DFT results

Q: What does hybrid DFT (HSE06) give for the (100) surface plane of Al<sub>6</sub>PAs<sub>5</sub> (C2) (17.9 Å film)?
A: The calculated band gap is 1.62 eV.

Q: What does HISS give for a (110) film of Ni4Zn (about 12 Å thick ({210} on the underlying cubic axes), with Co for the outermost Ni)?
A: The calculated band gap is 0.00 eV.

Q: What does hybrid DFT (HSE06) give for ZnCuRhHf (F-43m)?
A: The calculated band gap is 0.00 eV.

Task: estimate the DFT (r2SCAN) result for a (0001) film of MgAg3 (about 7 Å thick, with Cu for the outermost Ag).
Answer: calculated band gap 0.00 eV

Task: estimate the hybrid DFT (HSE06) result for SnPb<sub>2</sub>CaTeS<sub>3</sub> (Pm).
Answer: calculated band gap 0.83 eV

Task: estimate the BLYP result for the (11-20) surface plane of HgZrS<sub>2</sub> (R-3m) (7.2 Å film).
Answer: calculated band gap 0.53 eV

Task: estimate the r2SCAN+D4 result for In<sub>2</sub>SeS (Pmn2<sub>1</sub>) (remark: doubtful: it relaxed to a cell whose proportions differ from the given one's by over 8%).
Answer: calculated band gap 1.29 eV

Task: estimate the HSE06+D3(BJ) result for V2Se3SH2 (Pm).
Answer: calculated band gap 1.38 eV

Q: What does hybrid DFT (HSE06) give for the (100) surface plane of Hg<sub>2</sub>Mg<sub>3</sub>Se<sub>5</sub> (I-4m2) (6.4 Å film)?
A: The calculated band gap is 1.87 eV.

Task: estimate the hybrid DFT (HSE06) result for SnCa<sub>6</sub>SiO<sub>2</sub> (P4/mmm).
Answer: calculated band gap 0.43 eV

Task: estimate the HSE06+D3 result for a two-dimensional crystal of ScSbSe<sub>2</sub>Te (Cm) (2 layers).
Answer: calculated band gap 0.58 eV

Q: What does PBEsol+D3(BJ) give for Li2TeCl6 (P-31m)?
A: The calculated band gap is 2.79 eV.

Q: What does r2SCAN+rVV10 give for alpha-lithium azide?
A: The calculated band gap is 4.14 eV.

Task: estimate the r2SCAN+rVV10+SOC result for the (010) surface plane of Al<sub>2</sub>Cs<sub>2</sub>P<sub>2</sub>S (C2/m) (9.9 Å film).
Answer: calculated band gap 1.99 eV

Q: What does DFT (r2SCAN) give for the (11-20) surface plane of YLaS<sub>2</sub> (R-3m) (7.9 Å film)?
A: The calculated band gap is 0.00 eV.

Task: estimate the hybrid DFT (HSE06) result for Nb<sub>2</sub>NaKS<sub>6</sub> (Cm).
Answer: calculated band gap 0.31 eV

Q: What does hybrid DFT (HSE06) give for GaAlCu<sub>2</sub>Br<sub>8</sub> (C2)?
A: The calculated band gap is 3.55 eV.

Task: estimate the hybrid DFT (HSE06) result for the (110) surface plane of AlRh<sub>2</sub>Mg (P4/mmm) (6.4 Å film).
Answer: calculated band gap 0.00 eV

Q: What does DFT-PBEsol give for Ti3Ni2AgAl15 (Cm)?
A: The calculated band gap is 0.00 eV.

Q: What does optPBE-vdW give for the (11-20) surface plane of GaNb<sub>2</sub>N (P6<sub>3</sub>/mmc) (7.8 Å film)?
A: The calculated band gap is 0.00 eV.

Task: estimate the DFT (r2SCAN) result for Mn<sub>2</sub>PtNi<sub>5</sub>La<sub>4</sub>Si<sub>8</sub> (I-42m).
Answer: calculated band gap 0.00 eV

Task: estimate the HSEsol result for the (11-20) surface of Ag3Cu (P-6m2) (4.2 Å film).
Answer: calculated band gap 0.00 eV

Q: What does hybrid DFT (HSE06) give for the (11-20) surface of Mg2Zn3S2Te3 (R3m) (8.4 Å film)?
A: The calculated band gap is 2.95 eV.

Task: estimate the hybrid DFT (HSE06) result for the (110) surface plane of InPd<sub>2</sub>Mg<sub>3</sub> (P4/mmm) (4.4 Å film).
Answer: calculated band gap 0.00 eV